{"formula": "amorphous InGaZnO₄ with a low mass density of 4.75 g cm⁻³", "case": "O atom (bonded to 2 In and 1 Ga at 1.84 to 2.10 Å), quenched, defect-free, sample ID 8", "xc": "r2SCAN with semicore states", "remark": "such values missed their lab check; a learned potential made the glass", "¹⁷O quadrupole coupling constant (C_Q) [MHz]": 4.08}